{"formula": "Ti2FeIr", "sg": "P4/mmm", "xc": "SevenNet-l3i5 (machine-learned potential)", "formation energy [eV/atom]": -0.70}
{"formula": "TaPtSe4", "sg": "P-3m1", "xc": "rev-vdW-DF2", "formation energy [eV/atom]": -0.55}
{"formula": "CuSiF6", "sg": "R-3", "xc": "PBEsol", "formation energy [eV/atom]": -2.50}
{"formula": "Li2SnGeTe4", "sg": "Cm", "xc": "HSE06", "remark": "doubtful: it includes the strain energy of another functional's geometry", "formation energy [eV/atom]": -0.50}
{"formula": "CaAlBr6", "sg": "Fm-3m", "xc": "PET-MAD-S 1.6 (machine-learned potential)", "formation energy [eV/atom]": -1.40}
{"formula": "HfPdGa", "sg": "P-62m", "xc": "AM05", "formation energy [eV/atom]": -0.75}
{"formula": "Zr2SiC", "sg": "P63/mmc", "xc": "PBEsol", "formation energy [eV/atom]": -0.87}
{"formula": "Ag3NbO4", "sg": "I-42m", "xc": "PBEsol", "formation energy [eV/atom]": -1.09}
{"formula": "ZrCoGe", "sg": "P6_3/mmc", "xc": "PBEsol", "formation energy [eV/atom]": -0.66}
{"formula": "Sr2AgBi", "sg": "P4/mmm", "case": "P4/mmm starting geometry (form 2)", "xc": "PET-OMAD-S (machine-learned potential)", "formation energy [eV/atom]": -0.58}
{"formula": "Co3Ni3Ru2", "sg": "Pmmm", "xc": "PET-OMat-S (machine-learned potential)", "formation energy [eV/atom]": 0.12}
{"formula": "C2H9N4O4P", "sg": "Cc", "xc": "PBEsol+D3", "remark": "doubtful: it includes the strain energy of another functional's geometry", "formation energy [eV/atom]": -0.91}
{"formula": "Tl2Al3P3S3", "sg": "Pmm2", "xc": "PET-OMat-S (machine-learned potential)", "formation energy [eV/atom]": -0.41}
{"formula": "Sc4PbTe3", "sg": "Pm-3m", "xc": "PBEsol", "formation energy [eV/atom]": -1.00}
{"formula": "CaPdSn2", "sg": "Pnma", "xc": "PBEsol", "formation energy [eV/atom]": -0.67}
{"formula": "ordered Hf0.4Zr0.6N", "sg": "I4/mmm", "xc": "r2SCAN", "formation energy [eV/atom]": -1.99}
{"formula": "PdSnSe4", "sg": "C2/m", "case": "initial space group P-1", "xc": "MACE-MPA-0 (machine-learned potential)", "remark": "doubtful: it includes the strain energy of another functional's geometry", "formation energy [eV/atom]": -0.27}
{"formula": "Zr2MnIr2NiAl2", "sg": "P-4m2", "xc": "PBEsol", "formation energy [eV/atom]": -0.70}
{"formula": "MoCo2NiSi5", "sg": "Cm", "xc": "r2SCAN", "formation energy [eV/atom]": -0.35}
{"formula": "PtAg3Au3In5", "sg": "P3m1", "xc": "PET-OMat-S (machine-learned potential)", "formation energy [eV/atom]": -0.06}
{"formula": "MoRu4Al3", "sg": "Cmmm", "case": "Cmmm ordering, 42% unlike pairs", "xc": "LDA", "remark": "doubtful: it includes the strain energy of another functional's geometry", "formation energy [eV/atom]": -0.54}
{"formula": "Hf2CBi", "sg": "P6_3/mmc", "xc": "SevenNet-0 (machine-learned potential)", "formation energy [eV/atom]": -0.70}
{"formula": "ScCrO4", "sg": "I41/amd", "case": "started as I41/amd", "xc": "PBEsol", "formation energy [eV/atom]": -2.57}
{"formula": "Ti4IrNi3", "sg": "R-3m", "xc": "LDA", "remark": "doubtful: it includes the strain energy of another functional's geometry", "formation energy [eV/atom]": -0.51}